First-principles data

gaseous NiBr2 (name: nickel dibromide) was studied in B2GP-PLYP-D3(BJ)//ωB97X-D3(BJ) (remark: not checked against measurements; not a one-electron transition, so may not be a spectrum's first strong band), where its vertical electron affinity equals 3.56 eV and its anion vertical detachment energy equals 3.68 eV. Within PBE0-D3(BJ)//ωB97X-D3(BJ), gaseous GaMeI2 (name: diiodo(methyl)gallium) (remark: not checked against measurements; probably a little low, as the bonds to iodine come out too short) is found to have a vertical electron affinity of 0.15 eV and an anion vertical detachment energy of 2.40 eV. Within B2GP-PLYP-D3(BJ)//ωB97X-D3(BJ), gaseous MoCl(OH) (name: chloro(hydroxo)molybdenum) (remark: not checked against measurements; spin-contaminated) is found to have a vertical electron affinity of 0.87 eV. gaseous MoCl2I (name: dichloroiodomolybdenum) was studied in PBE0-D3(BJ)//ωB97X-D3(BJ) (remark: not checked against measurements; probably a little low, as the bonds to iodine come out too short), where its vertical electron affinity equals 1.99 eV and its anion vertical detachment energy equals 3.08 eV. gaseous ZnI2 (name: zinc diiodide) was studied in CCSD(T)//ωB97X-D3(BJ) (remark: not checked against measurements; probably a little low, as the bonds to iodine come out too short), where its vertical electron affinity equals 0.40 eV and its anion vertical detachment energy equals 2.27 eV. gaseous MnO(OH)2 (name: dihydroxooxomanganese) was studied in B2GP-PLYP-D3(BJ)//ωB97X-D3(BJ) (remark: not checked against measurements; the double hybrid and the other functionals disagree; spin-contaminated), where its vertical electron affinity equals 2.09 eV. gaseous SnF3I (name: trifluoroiodotin) was studied in ωB97M-V//ωB97X-D3(BJ) (remark: not checked against measurements; probably a little low, as the bonds to iodine come out too short), where its vertical electron affinity equals 1.45 eV and its anion vertical detachment energy equals 3.72 eV. Within r2SCAN-D4//ωB97X-D3(BJ), gaseous HfCl (name: hafnium monochloride) (remark: not checked against measurements; not a one-electron transition, so may not be a spectrum's first strong band) is found to have a vertical electron affinity of 0.62 eV. Within ωB97M-V//ωB97X-D3(BJ), gaseous MnH(CO)3 (name: tricarbonylhydridomanganese) (remark: not checked against measurements; a ground state's spin is unsure; spin-contaminated) is found to have a vertical electron affinity of 1.10 eV and an adiabatic electron affinity of 1.46 eV. Within B2GP-PLYP-D3(BJ)//ωB97X-D3(BJ), gaseous GeMeI2 (name: diiodo(methyl)germanium) (remark: not checked against measurements; probably a little low, as the bonds to iodine come out too short) is found to have a vertical electron affinity of 2.14 eV and an anion vertical detachment energy of 3.44 eV. gaseous Ti(MeCp)I3 (name: triiodo(methylcyclopentadienyl)titanium) was studied in PBE0-D3(BJ)//ωB97X-D3(BJ) (remark: not checked against measurements; probably a little low, as the bonds to iodine come out too short), where its vertical electron affinity equals 2.10 eV and its anion vertical detachment energy equals 2.64 eV. gaseous TaOI (name: iodooxotantalum) was studied in r2SCAN-D4//ωB97X-D3(BJ) (remark: not checked against measurements; a ground state's spin is unsure; probably a little low, as the bonds to iodine come out too short), where its vertical electron affinity equals 1.69 eV. Within ωB97M-V//ωB97X-D3(BJ), gaseous FeCl(CO)2 (name: dicarbonylchloroiron) (remark: not checked against measurements; a ground state's spin is unsure; spin-contaminated) is found to have a vertical electron affinity of 1.40 eV. gaseous VO(NH2)3 (name: triamidooxovanadium) was studied in B2GP-PLYP-D3(BJ)//ωB97X-D3(BJ) (remark: not checked against measurements), where its vertical electron affinity equals -0.61 eV, its adiabatic electron affinity equals 0.55 eV and its anion vertical detachment energy equals 1.20 eV. gaseous AuF (name: gold monofluoride) was studied in CCSD(T)//ωB97X-D3(BJ) (remark: not checked against measurements), where its vertical electron affinity equals 2.12 eV, its adiabatic electron affinity equals 2.20 eV and its anion vertical detachment energy equals 2.44 eV. Within B2GP-PLYP-D3(BJ)//ωB97X-D3(BJ), gaseous CoF(CO)2 (name: dicarbonylfluorocobalt) (remark: not checked against measurements; the double hybrid and the other functionals disagree; spin-contaminated) is found to have a vertical electron affinity of 0.52 eV. gaseous SiS2 (name: silicon disulfide) was studied in ωB97M-V//ωB97X-D3(BJ) (remark: not checked against measurements), where its vertical electron affinity equals 0.61 eV, its adiabatic electron affinity equals 1.76 eV and its anion vertical detachment energy equals 2.66 eV. Within ωB97M-V//ωB97X-D3(BJ), gaseous Nb(NtBu)Cl2 (name: (tert-butylimido)dichloroniobium) (remark: not checked against measurements; spin-contaminated) is found to have a vertical electron affinity of 1.45 eV. Within r2SCAN-D4//ωB97X-D3(BJ), gaseous MnO2Cl (name: chlorodioxomanganese) (remark: not checked against measurements; a ground state's spin is unsure) is found to have a vertical electron affinity of 2.66 eV and an anion vertical detachment energy of 3.21 eV. gaseous IrCl(OH) (name: chloro(hydroxo)iridium) was studied in ωB97M-V//ωB97X-D3(BJ) (remark: not checked against measurements), where its vertical electron affinity equals 2.21 eV, its adiabatic electron affinity equals 2.46 eV and its anion vertical detachment energy equals 2.60 eV. gaseous CrO2(OH)2 (name: dihydroxodioxochromium) was studied in CCSD(T)//ωB97X-D3(BJ) (remark: not checked against measurements; a large triples correction), where its vertical electron affinity equals 1.56 eV, its adiabatic electron affinity equals 2.48 eV and its anion vertical detachment energy equals 3.21 eV. Within B2GP-PLYP-D3(BJ)//ωB97X-D3(BJ), gaseous IrOCl (name: chlorooxoiridium) (remark: not checked against measurements) is found to have a vertical electron affinity of 2.20 eV. gaseous CrO2Me2 (name: dimethyldioxochromium) was studied in CCSD(T)//ωB97X-D3(BJ) (remark: not checked against measurements; a large triples correction), where its vertical electron affinity equals 1.79 eV and its anion vertical detachment energy equals 2.64 eV. Within ωB97M-V//ωB97X-D3(BJ), gaseous WCp(CO)(NO) (name: carbonyl(cyclopentadienyl)(nitrosyl)tungsten) (remark: not checked against measurements; a ground state's spin is unsure) is found to have a vertical electron affinity of 1.33 eV and an adiabatic electron affinity of 1.63 eV. gaseous MnI(CO) (name: carbonyliodomanganese) was studied in B2GP-PLYP-D3(BJ)//ωB97X-D3(BJ) (remark: not checked against measurements; spin-contaminated; not a one-electron transition, so may not be a spectrum's first strong band; probably a little low, as the bonds to iodine come out too short), where its vertical electron affinity equals 1.08 eV. gaseous SiOI2 (name: diiodooxosilicon) was studied in ωB97M-V//ωB97X-D3(BJ) (remark: not checked against measurements), where its vertical electron affinity equals 0.85 eV, its adiabatic electron affinity equals 2.17 eV and its anion vertical detachment energy equals 3.10 eV. gaseous FeI (name: iron monoiodide) was studied in CCSD(T)//ωB97X-D3(BJ) (remark: not checked against measurements; a ground state's spin is unsure; probably a little low, as the bonds to iodine come out too short), where its vertical electron affinity equals 1.71 eV. gaseous SnCl3I (name: trichloroiodotin) was studied in PBE0-D3(BJ)//ωB97X-D3(BJ) (remark: not checked against measurements; probably a little low, as the bonds to iodine come out too short), where its vertical electron affinity equals 1.56 eV and its anion vertical detachment energy equals 3.53 eV. gaseous TiCl3I (name: trichloroiodotitanium) was studied in PBE0-D3(BJ)//ωB97X-D3(BJ) (remark: not checked against measurements; probably a little low, as the bonds to iodine come out too short), where its vertical electron affinity equals 2.44 eV and its anion vertical detachment energy equals 3.27 eV. Within ωB97M-V//ωB97X-D3(BJ), gaseous VCl3(NHMe) (name: trichloro(methylamido)vanadium) (remark: not checked against measurements) is found to have a vertical electron affinity of 2.59 eV, an adiabatic electron affinity of 3.19 eV and an anion vertical detachment energy of 3.63 eV. gaseous ScI (name: scandium monoiodide) was studied in PBE0-D3(BJ)//ωB97X-D3(BJ) (remark: not checked against measurements; a ground state's spin is unsure; probably a little low, as the bonds to iodine come out too short), where its vertical electron affinity equals 1.10 eV. Within B2GP-PLYP-D3(BJ)//ωB97X-D3(BJ), gaseous MnI(CO)4 (name: tetracarbonyliodomanganese) (remark: not checked against measurements; spin-contaminated; probably a little low, as the bonds to iodine come out too short) is found to have a vertical electron affinity of 1.66 eV and an anion vertical detachment energy of 2.32 eV.